Relaxed structures from a DFT study of the aqueous equilibrium [Ta(C2H3O2)2(OH)3] + H2O ⇌ [TaO(C2H3O2)2(OH)2(H2O)]⁻ + H⁺; ligand, in any protonation state: acetate

They can include metastable forms and fragments. Learned potentials proposed many of the starting structures.

A dissolved species (4 C, 10 H, 8 O and 1 Ta atoms, charge -1, singlet), relaxed in B3LYP-D4 in a continuum of water:
23
pbc="F F F"
Ta -1.19 -1.413 -0.056
O -1.153 1.676 -1.87
C -1.486 1.715 -0.669
C -1.903 3.002 -0.009
O -1.496 0.668 0.091
H -1.885 3.837 -0.72
H -1.223 3.212 0.832
H -2.914 2.886 0.411
O 0.856 -0.8 0.69
C 1.998 -0.583 0.151
C 3.145 -0.29 1.087
O 2.184 -0.605 -1.092
H 2.91 0.609 1.677
H 4.084 -0.138 0.54
H 3.258 -1.125 1.797
O -1.658 -1.623 1.835
O -0.331 -3.148 -0.392
O -0.254 -0.785 -1.952
O -2.759 -1.776 -0.8
H -0.974 -1.492 2.509
H 0.603 -3.255 -0.158
H -0.555 0.154 -2.13
H 0.742 -0.725 -1.773

A dissolved species (4 C, 8 H, 7 O and 1 Ta atoms, charge -1, singlet), relaxed in B3LYP-D4 in a continuum of water:
20
pbc="F F F"
Ta 0.213 -0.183 -1.06
O -1.335 1.236 -1.663
C -1.76 1.628 -0.51
C -2.864 2.635 -0.438
O -1.211 1.13 0.503
H -3.753 2.23 -0.946
H -2.562 3.544 -0.981
H -3.108 2.881 0.603
O 0.884 -0.794 1.256
C 1.721 -1.578 0.744
C 2.634 -2.446 1.55
O 1.773 -1.626 -0.543
H 3.677 -2.255 1.254
H 2.506 -2.264 2.624
H 2.417 -3.502 1.321
O 0.544 -0.493 -2.768
O -1.165 -1.533 -0.673
O 1.448 1.303 -0.683
H -1.555 -1.61 0.21
H 1.495 1.699 0.199

A dissolved species (4 C, 10 H, 8 O and 1 Ta atoms, charge -1, singlet), relaxed in B3LYP-D4 in a continuum of water:
23
pbc="F F F"
Ta 0.74 -1.347 1.029
O -0.51 0.277 1.533
C -0.426 1.551 1.742
C -1.699 2.223 2.184
O 0.631 2.193 1.586
H -2.062 1.745 3.107
H -1.544 3.296 2.353
H -2.471 2.073 1.413
O -0.104 -0.897 -1.019
C 0.284 -0.242 -2.049
C -0.594 -0.323 -3.274
O 1.34 0.44 -2.068
H -0.197 0.284 -4.096
H -1.61 0.016 -3.017
H -0.672 -1.374 -3.593
O 1.997 -2.491 0.043
O 2.054 0.321 0.426
O -0.772 -2.578 1.222
O 1.475 -1.516 2.635
H 1.917 0.451 -0.57
H 1.909 -2.554 -0.92
H 1.691 1.15 0.857
H -1.378 -2.7 0.475

A dissolved species (4 C, 10 H, 8 O and 1 Ta atoms, charge -1, singlet), relaxed in B3LYP-D4 in a continuum of water:
23
pbc="F F F"
Ta -1.065 -1.37 0.073
O -1.114 1.637 -1.887
C -1.372 1.738 -0.671
C -1.755 3.059 -0.055
O -1.329 0.734 0.142
H -2.748 2.968 0.411
H -1.766 3.859 -0.805
H -1.04 3.305 0.745
O 0.986 -0.776 0.743
C 2.122 -0.556 0.191
C 3.28 -0.28 1.119
O 2.291 -0.562 -1.053
H 3.404 -1.128 1.81
H 3.049 0.607 1.731
H 4.211 -0.114 0.563
O -1.461 -1.499 1.984
O -0.201 -3.113 -0.203
O -0.164 -0.817 -1.889
O -2.639 -1.681 -0.676
H -2.371 -1.611 2.295
H -0.656 -3.778 -0.741
H -0.49 0.105 -2.101
H 0.828 -0.725 -1.726

A dissolved species (4 C, 10 H, 8 O and 1 Ta atoms, charge -1, singlet), relaxed in B3LYP-D4 in a continuum of water:
23
pbc="F F F"
Ta -1.038 1.166 -0.006
O 0.161 -0.054 1.293
C 0.416 -0.09 2.56
C 1.355 -1.181 3.007
O -0.078 0.714 3.376
H 0.905 -2.159 2.773
H 2.297 -1.112 2.441
H 1.558 -1.117 4.083
O -0.295 -0.198 -1.496
C 0.768 -0.319 -2.226
C 0.777 -1.505 -3.158
O 1.728 0.473 -2.18
H 1.694 -1.535 -3.758
H -0.102 -1.453 -3.821
H 0.685 -2.43 -2.568
O -2.4 -0.254 0.095
O -2.135 2.282 -1.167
O -1.51 2.101 1.609
O 0.571 2.154 -0.462
H -2.392 -1.053 -0.449
H -3.081 2.102 -1.276
H -1.077 1.744 2.431
H 1.192 1.724 -1.101

A dissolved species (4 C, 8 H, 7 O and 1 Ta atoms, charge -1, singlet), relaxed in B3LYP-D4 in a continuum of water:
20
pbc="F F F"
Ta -0.927 -1.302 -0.977
O 0.454 -1.076 0.594
C 1.748 -1.003 0.706
C 2.251 -0.634 2.078
O 2.522 -1.218 -0.241
H 1.842 -1.336 2.821
H 1.876 0.369 2.337
H 3.347 -0.642 2.115
O -1.859 0.293 0.147
C -1.191 1.309 -0.296
C -1.483 2.668 0.253
O -0.309 1.091 -1.164
H -0.957 3.444 -0.315
H -2.568 2.849 0.242
H -1.155 2.695 1.305
O -2.042 -0.898 -2.531
O -1.797 -2.714 -0.356
O 0.592 -1.955 -2.011
H -1.805 -0.172 -3.128
H 1.461 -1.768 -1.58

A dissolved species (4 C, 10 H, 8 O and 1 Ta atoms, charge -1, singlet), relaxed in B3LYP-D4 in a continuum of water:
23
pbc="F F F"
Ta -0.748 -0.45 1.54
O -0.11 -1.361 -0.31
C 1.027 -1.651 -0.853
C 0.952 -2.194 -2.258
O 2.124 -1.497 -0.279
H 1.947 -2.459 -2.638
H 0.296 -3.078 -2.276
H 0.495 -1.435 -2.913
O 0.077 1.281 0.603
C -0.206 2.023 -0.421
C 0.823 3.074 -0.757
O -1.243 1.891 -1.096
H 1.774 2.577 -1.005
H 0.498 3.694 -1.602
H 1.005 3.706 0.126
O -2.343 0.03 0.514
O 1.076 -0.844 2.099
O -1.091 0.578 3.152
O -1.548 -2.128 2.101
H -1.908 1.077 3.303
H 1.712 -1.076 1.378
H -2.201 0.692 -0.204
H -2.409 -2.451 1.797

A dissolved species (4 C, 8 H, 7 O and 1 Ta atoms, charge -1, singlet), relaxed in B3LYP-D4 in a continuum of water:
20
pbc="F F F"
Ta -0.885 -1.225 -0.981
O 0.538 -0.989 0.575
C 1.832 -0.979 0.668
C 2.377 -0.614 2.025
O 2.583 -1.25 -0.286
H 1.975 -1.309 2.778
H 2.028 0.396 2.294
H 3.473 -0.645 2.036
O -1.804 0.36 0.169
C -1.158 1.38 -0.296
C -1.48 2.744 0.223
O -0.286 1.162 -1.173
H -2.538 2.966 0.009
H -1.358 2.754 1.317
H -0.838 3.503 -0.238
O -1.998 -0.792 -2.529
O -1.714 -2.633 -0.304
O 0.617 -1.874 -2.036
H -2.856 -1.224 -2.653
H 1.493 -1.73 -1.599

A dissolved species with 12 outer waters (4 C, 34 H, 20 O and 1 Ta atoms, charge -1, singlet), relaxed in B3LYP-D4 in a continuum of water:
59
pbc="F F F"
Ta -0.573 0.019 0.222
O -0.303 -0.879 -1.744
C 0.718 -1.179 -2.479
C 0.413 -1.694 -3.86
O 1.895 -1.071 -2.075
H 1.324 -1.767 -4.465
H -0.043 -2.693 -3.768
H -0.324 -1.041 -4.351
O 0.397 1.691 -0.774
C 0.139 2.387 -1.839
C 1.227 3.33 -2.285
O -0.937 2.305 -2.459
H 2.191 2.801 -2.319
H 0.995 3.765 -3.264
H 1.323 4.137 -1.541
O -2.184 0.753 -0.665
O 1.255 -0.663 0.481
O -0.616 1.079 1.812
O -1.495 -1.486 0.928
H -0.413 2.03 2.014
H 1.743 -0.863 -0.354
H -1.973 1.335 -1.436
H -2.469 -1.646 1.138
O 0.917 0.33 4.085
H 1.751 0.378 3.561
H 0.237 0.444 3.388
O -2.698 -2.156 -2.585
H -3.435 -1.701 -2.124
H -1.917 -1.599 -2.381
O 0.077 3.565 2.586
H -0.519 4.325 2.513
H 0.257 3.435 3.554
O -3.939 -4.639 0.697
H -3.093 -4.475 0.206
H -3.695 -5.224 1.431
O -1.678 -3.89 -0.656
H -1.412 -3.158 -0.063
H -2.084 -3.405 -1.413
O -4.446 -0.63 -0.996
H -3.663 -0.024 -0.877
H -5.182 -0.073 -1.288
O 0.648 2.84 5.132
H 1.509 3.158 5.441
H 0.805 1.902 4.843
O 2.264 2.901 1.004
H 1.734 2.446 0.316
H 1.572 3.275 1.592
O -4.042 -1.95 1.378
H -4.374 -1.51 0.561
H -4.104 -2.918 1.195
O 2.973 0.531 2.219
H 2.829 1.449 1.88
H 2.409 -0.002 1.603
O 5.616 -0.181 2.002
H 4.665 0.077 2.095
H 5.964 -0.162 2.906
O 4.119 -1.683 -3.583
H 4.341 -0.871 -4.062
H 3.304 -1.456 -3.076

A dissolved species with 12 outer waters (4 C, 34 H, 20 O and 1 Ta atoms, charge -1, singlet), relaxed in B3LYP-D4 in a continuum of water:
59
pbc="F F F"
Ta 0.311 0.117 0.831
O 0.661 -1.002 -1.036
C 1.69 -1.122 -1.806
C 1.466 -1.843 -3.111
O 2.819 -0.679 -1.504
H 2.364 -1.811 -3.738
H 1.201 -2.89 -2.898
H 0.615 -1.393 -3.644
O 1.031 1.776 -0.31
C 0.806 2.284 -1.47
C 1.65 3.471 -1.852
O -0.036 1.808 -2.264
H 2.64 3.096 -2.158
H 1.205 4.017 -2.694
H 1.797 4.136 -0.99
O -1.379 0.574 -0.092
O 2.219 -0.234 1.092
O 0.118 1.223 2.388
O -0.436 -1.473 1.577
H -0.686 1.172 2.982
H 2.728 -0.369 0.257
H -1.295 0.959 -0.984
H -1.259 -1.976 1.29
O 2.981 -1.475 3.452
H 2.793 -1.098 2.562
H 2.154 -1.963 3.674
O -2.59 -2.723 0.712
H -3.222 -1.972 0.709
H -2.283 -2.752 -0.232
O 1.916 0.867 4.549
H 1.376 1.104 3.764
H 2.415 0.072 4.245
O -2.487 1.619 -3.605
H -1.64 1.787 -3.143
H -3.018 2.415 -3.449
O 1.188 1.383 -4.749
H 0.857 0.53 -5.07
H 0.681 1.549 -3.924
O -3.892 -0.29 0.232
H -4.444 0.326 0.738
H -2.983 0.111 0.204
O -3.654 -0.683 -2.552
H -3.261 0.15 -2.902
H -3.9 -0.478 -1.624
O -1.64 -2.453 -1.837
H -0.854 -1.916 -1.595
H -2.31 -1.803 -2.159
O -0.183 -0.413 5.706
H 0.629 0.09 5.43
H -0.187 -0.416 6.674
O 3.775 0.87 -3.71
H 3.561 0.309 -2.937
H 2.896 1.065 -4.103
O -1.933 0.887 4.055
H -2.273 1.7 4.459
H -1.416 0.437 4.768
O 0.45 -2.562 3.989
H 0.098 -2.207 3.142
H 0.168 -1.906 4.662

A dissolved species with 12 outer waters (4 C, 34 H, 20 O and 1 Ta atoms, charge -1, singlet), relaxed in B3LYP-D4 in a continuum of water:
59
pbc="F F F"
Ta -0.493 0.85 -0.365
O -0.808 4.326 -1.136
C -0.925 3.981 0.054
C -1.174 4.976 1.153
O -0.84 2.743 0.431
H -1.24 5.997 0.758
H -0.357 4.909 1.889
H -2.106 4.713 1.677
O 1.64 1.556 0.003
C 2.615 1.83 -0.789
C 3.974 2.005 -0.159
O 2.466 1.969 -2.027
H 3.965 2.925 0.447
H 4.759 2.082 -0.921
H 4.184 1.167 0.521
O -0.371 0.048 1.414
O 0.354 -0.636 -1.318
O -0.115 2.006 -2.194
O -2.201 0.528 -0.788
H 0.529 -0.28 1.687
H 1.282 -0.9 -1.076
H -0.384 2.952 -2.003
H 0.892 2.023 -2.306
O -2.828 -0.636 -3.25
H -1.932 -0.866 -3.593
H -2.639 -0.15 -2.415
O 2.775 -1.43 -0.43
H 2.892 -2.385 -0.541
H 2.591 -1.303 0.532
O -0.195 -1.268 -3.954
H 0.076 -0.985 -3.05
H -0.126 -2.248 -3.914
O -0.531 1.741 3.606
H -0.626 1.122 2.847
H -0.674 1.194 4.393
O 2.04 -0.93 2.174
H 1.701 -1.602 2.812
H 2.274 -0.111 2.659
O -3.477 -2.865 -1.716
H -3.316 -2.134 -2.36
H -3.736 -2.387 -0.894
O -0.077 -4.046 -3.451
H -0.282 -3.849 -2.505
H 0.82 -4.411 -3.445
O -0.848 -3.158 -0.931
H -1.793 -3.08 -1.22
H -0.473 -2.258 -1.065
O -1.399 -2.48 1.766
H -1.104 -1.543 1.67
H -1.178 -2.869 0.89
O 2.189 1.812 2.776
H 2.008 1.792 1.81
H 1.296 1.873 3.179
O -3.791 -1.298 0.589
H -3.267 -0.594 0.14
H -3.122 -1.771 1.125
O 0.741 -2.954 3.49
H 0.428 -2.824 4.397
H -0.066 -2.87 2.925

A dissolved species with 12 outer waters (4 C, 34 H, 20 O and 1 Ta atoms, charge -1, singlet), relaxed in B3LYP-D4 in a continuum of water:
59
pbc="F F F"
Ta -0.039 0.188 -0.898
O 0.133 3.416 -2.353
C -0.145 3.388 -1.137
C -0.459 4.653 -0.385
O -0.18 2.289 -0.452
H -0.444 5.521 -1.054
H 0.282 4.789 0.419
H -1.445 4.562 0.094
O 2.007 0.602 -0.07
C 3.188 0.638 -0.582
C 4.343 0.638 0.387
O 3.392 0.689 -1.817
H 4.361 1.607 0.911
H 5.298 0.492 -0.132
H 4.196 -0.143 1.147
O -0.56 -0.317 0.894
O 0.654 -1.55 -1.424
O 0.968 0.95 -2.708
O -1.626 0.173 -1.733
H 0.122 -0.7 1.515
H 1.382 -1.948 -0.873
H 0.734 1.919 -2.781
H 1.96 0.892 -2.532
O 1.35 -1.304 2.471
H 1.02 -1.978 3.109
H 1.573 -0.471 2.934
O 0.548 -4.63 1.123
H -0.131 -4.319 0.462
H 0.598 -5.592 1.02
O -3.918 -0.077 -0.222
H -3.641 0.287 0.646
H -3.128 0.061 -0.799
O 1.843 1.428 2.675
H 1.942 1.192 1.728
H 0.958 1.857 2.707
O -1.131 -3.624 -0.728
H -1.949 -3.246 -0.325
H -0.596 -2.853 -1.021
O -2.105 2.009 -3.695
H -1.44 2.671 -3.437
H -2.007 1.317 -2.994
O 0.379 -3.564 3.667
H 0.362 -4.002 2.781
H -0.549 -3.521 3.944
O -2.671 0.666 2.224
H -1.905 0.208 1.788
H -2.921 0.102 2.971
O 2.417 -2.688 0.309
H 2.207 -2.102 1.07
H 1.906 -3.499 0.523
O -0.66 2.665 2.36
H -1.408 2.055 2.524
H -0.518 2.586 1.394
O -3.468 -2.713 0.425
H -3.665 -1.771 0.185
H -3.347 -2.699 1.386
O -0.99 0.775 -5.905
H -1.66 0.802 -6.603
H -1.414 1.225 -5.134
